Simulation summary

Q: What does r2SCAN give for SrCu$_3$Ga$_2$ (#63)?
A: The magnetic moment is 0.00 μB/atom.